Simulation summary

Within r2SCAN, Ca2 Ni1 O6 W1 (I4/m, tetragonal) (with the lattice vectors of Sr$_{2}$NiWO$_{6}$) is found to have a nearest-neighbor distance averaged over all atoms of 2.056 angstrom and an average of the 12 shortest interatomic distances from the Ca site of 2.805 angstrom.
Ga1 Ge2 Sb1 Te5 (P3m1, trigonal) (+1.6% (0001) biaxial strain, out-of-plane dimension fixed) was studied in rev-vdW-DF2, where its nearest-neighbor distance averaged over all atoms equals 2.950 angstrom, its shortest Ge nearest-neighbour distance equals 2.955 angstrom and its first-shell Ge bond distance (max.) equals 3.034 angstrom.
Within PBE, C2 Si1 Ta1 (P3m1, trigonal) (+4.5% (0001) biaxial strain, out-of-plane dimension fixed) is found to have a nearest-neighbor distance averaged over all atoms of 2.021 angstrom, a shortest Ta nearest-neighbour distance of 2.106 angstrom and a first-shell Ta bond distance (max.) of 2.196 angstrom.
Within PBEsol, D022-TiGa3 (I4/mmm) (+1.6% biaxial strain in the (100) plane, other dimensions held) is found to have a nearest-neighbor distance averaged over all atoms of 2.668 angstrom, a shortest Ga nearest-neighbour distance of 2.668 angstrom and a first-shell Ga bond distance (max.) of 2.911 angstrom.
Ga1 S1 Se1 Tl1 (P4/mmm, tetragonal) (with the lattice vectors of TlInSSe) was studied in PBE, where its nearest-neighbor distance averaged over all atoms equals 2.921 angstrom and its average of the 6 shortest interatomic distances from the Ga site equals 2.945 angstrom.
Within PBE, As1 P1 Ta2 (Imm2, orthorhombic) (under uniaxial strain of +2.25% in the [100] direction, other dimensions fixed) is found to have a nearest-neighbor distance averaged over all atoms of 2.584 angstrom, a shortest As nearest-neighbour distance of 2.636 angstrom and a first-shell As bond distance (max.) of 2.636 angstrom.
Zn6GaAl3O12 (Cm) (+2% biaxial strain in the (001) plane, other dimensions held) was studied in r2SCAN, where its nearest-neighbor distance averaged over all atoms equals 1.950 angstrom, its shortest Al nearest-neighbour distance equals 1.775 angstrom and its first-shell Al bond distance (max.) equals 2.062 angstrom.
Within PBEsol, Bi2 Ga3 Sb1 (P3m1, trigonal) (with the lattice vectors of In$_{3}$SbBi$_{2}$) is found to have a nearest-neighbor distance averaged over all atoms of 2.849 angstrom and an average of the 4 shortest interatomic distances from the Ga site of 2.872 angstrom.
Within PBE+D3(BJ), Mg1 O4 Sn3 (Amm2, orthorhombic) (+1.6% (001) biaxial strain, out-of-plane dimension fixed) is found to have a nearest-neighbor distance averaged over all atoms of 2.126 angstrom, a shortest O nearest-neighbour distance of 2.012 angstrom and a first-shell O bond distance (max.) of 2.265 angstrom.
Al1 Zn1 (Fd$\bar{3}$m, cubic) was studied in PBEsol (remark: doubtful), where its nearest-neighbor distance averaged over all atoms equals 2.745 angstrom.
yttrium oxide (P$\bar{3}$m1, trigonal) (with the lattice vectors of Gd$_{2}$O$_{3}$) was studied in PBE, where its nearest-neighbor distance averaged over all atoms equals 2.321 angstrom and its average of the 7 shortest interatomic distances from the Y site equals 2.426 angstrom.
Bi1 Ge1 Sb3 Te7 (P3m1, trigonal) (+1.5% (0001) biaxial strain, out-of-plane dimension fixed) was studied in r2SCAN+rVV10, where its nearest-neighbor distance averaged over all atoms equals 3.041 angstrom, its shortest Sb nearest-neighbour distance equals 3.020 angstrom and its first-shell Sb bond distance (max.) equals 3.204 angstrom.
Within PBEsol, Zr2NbC (P63/mmc) (on the lattice of Zr2VC) is found to have a nearest-neighbor distance averaged over all atoms of 2.429 angstrom and an average of the 12 shortest interatomic distances from the Nb site of 3.074 angstrom.
Within r2SCAN, Ge1 N8 Si3 Sn2 (Pm, monoclinic) (under uniaxial strain of +2.4% in the [001] direction, other dimensions fixed) is found to have a nearest-neighbor distance averaged over all atoms of 1.817 angstrom, a shortest N nearest-neighbour distance of 1.745 angstrom and a first-shell N bond distance (max.) of 2.028 angstrom.
Within PBE, Cd1 Mg6 O8 Zn1 (P4/mmm, tetragonal) (+1.5% (001) biaxial strain, out-of-plane dimension fixed) is found to have a nearest-neighbor distance averaged over all atoms of 2.130 angstrom, a shortest O nearest-neighbour distance of 2.024 angstrom and a first-shell O bond distance (max.) of 2.316 angstrom.
Within PBE+D3(BJ), S1 Se1 W1 (Cm, monoclinic) (+1.6% (100) biaxial strain, out-of-plane dimension fixed) is found to have a nearest-neighbor distance averaged over all atoms of 2.460 angstrom, a shortest W nearest-neighbour distance of 2.413 angstrom and a first-shell W bond distance (max.) of 2.551 angstrom.
Mo1 Re1 S8 W2 (P3m1, trigonal) (shear strain of +1.5% between the [1$\bar{1}$00] and [0001] directions) was studied in r2SCAN+D3(BJ), where its nearest-neighbor distance averaged over all atoms equals 2.398 angstrom, its shortest W nearest-neighbour distance equals 2.406 angstrom and its first-shell W bond distance (max.) equals 2.408 angstrom.
Within PBEsol, Au1 Sn2 (I4/mmm, tetragonal) (-3.6% (001) biaxial strain, out-of-plane dimension fixed) is found to have a nearest-neighbor distance averaged over all atoms of 2.949 angstrom, a shortest Au nearest-neighbour distance of 2.949 angstrom and a first-shell Au bond distance (max.) of 3.146 angstrom.
ferroelectric lithium niobate (under uniaxial strain of +1% in the [1$\bar{1}$00] direction, other dimensions fixed) was studied in PBE, where its nearest-neighbor distance averaged over all atoms equals 1.925 angstrom, its shortest O nearest-neighbour distance equals 1.881 angstrom and its first-shell O bond distance (max.) equals 2.283 angstrom.
Within r2SCAN, B1 Rb1 Se3 (P2$_{1}$/c, monoclinic) (+1.6% (100) biaxial strain, out-of-plane dimension fixed) is found to have a nearest-neighbor distance averaged over all atoms of 2.363 angstrom, a shortest Se nearest-neighbour distance of 2.051 angstrom and a first-shell Se bond distance (max.) of 2.091 angstrom.
Within PBE+D3(BJ), Bi3SbTe6 (Pm) (+3% biaxial strain in the (001) plane, other dimensions held) is found to have a nearest-neighbor distance averaged over all atoms of 3.101 angstrom, a shortest Bi nearest-neighbour distance of 3.077 angstrom and a first-shell Bi bond distance (max.) of 3.296 angstrom.
Ce1 Co4 Si4 Y1 (C2/m, monoclinic) (+2% (001) biaxial strain, out-of-plane dimension fixed) was studied in LDA, where its nearest-neighbor distance averaged over all atoms equals 2.401 angstrom, its shortest Si nearest-neighbour distance equals 2.241 angstrom and its first-shell Si bond distance (max.) equals 2.568 angstrom.
Ga1 Li2 Mn3 O8 (R$\bar{3}$m, rhombohedral) (shear strain of +0.75% between the [11$\bar{2}$0] and [0001] directions) was studied in r2SCAN, where its nearest-neighbor distance averaged over all atoms equals 1.922 angstrom, its shortest O nearest-neighbour distance equals 1.912 angstrom and its first-shell O bond distance (max.) equals 2.012 angstrom.
Within PBEsol, F2 Lu1 O2 Y1 (R3m, rhombohedral) (with the lattice vectors of SmYO$_{2}$F$_{2}$) is found to have a nearest-neighbor distance averaged over all atoms of 2.310 angstrom and an average of the 8 shortest interatomic distances from the Lu site of 2.358 angstrom.
Al1 Ga2 In1 O6 (R3, rhombohedral) (with the lattice vectors of ScInGa$_{2}$O$_{6}$) was studied in PBEsol, where its nearest-neighbor distance averaged over all atoms equals 1.983 angstrom and its average of the 6 shortest interatomic distances from the Al site equals 1.974 angstrom.
Within PBEsol, Li1 Rb1 Se2 (P6$_{3}$/mmc, hexagonal) (with the lattice vectors of KLiSe$_{2}$) is found to have a nearest-neighbor distance averaged over all atoms of 2.794 angstrom and an average of the 6 shortest interatomic distances from the Rb site of 3.084 angstrom.
NaCl-type yttrium antimonide (with the lattice vectors of YBi) was studied in PBEsol, where its nearest-neighbor distance averaged over all atoms equals 3.119 angstrom and its average of the 6 shortest interatomic distances from the Sb site equals 3.119 angstrom.
Mo4 S7 Se1 (R3m, rhombohedral) (with the lattice vectors of Sn$_{4}$S$_{7}$Se) was studied in PBE, where its nearest-neighbor distance averaged over all atoms equals 2.415 angstrom and its average of the 6 shortest interatomic distances from the Mo site equals 2.560 angstrom.
Within PBE, lanthanum scandate (P3m1, trigonal) (with the lattice vectors of GdScO$_{3}$) is found to have a nearest-neighbor distance averaged over all atoms of 2.172 angstrom and an average of the 7 shortest interatomic distances from the La site of 2.423 angstrom.
Ag1 Au1 (Pm, monoclinic) (shear strain of +0.75% between the [010] and [001] directions) was studied in PBEsol, where its nearest-neighbor distance averaged over all atoms equals 2.848 angstrom, its shortest Ag nearest-neighbour distance equals 2.843 angstrom and its first-shell Ag bond distance (max.) equals 2.917 angstrom.
Within r2SCAN, C6 Ta5 Ti1 (C2/m, monoclinic) (+3% (001) biaxial strain, out-of-plane dimension fixed) is found to have a nearest-neighbor distance averaged over all atoms of 2.257 angstrom, a shortest Ti nearest-neighbour distance of 2.260 angstrom and a first-shell Ti bond distance (max.) of 2.267 angstrom.
Within PBE, LiCl (P63mc) (+1.6% uniaxial strain along [0001], other dimensions held) is found to have a nearest-neighbor distance averaged over all atoms of 2.395 angstrom, a shortest Li nearest-neighbour distance of 2.395 angstrom and a first-shell Li bond distance (max.) of 2.409 angstrom.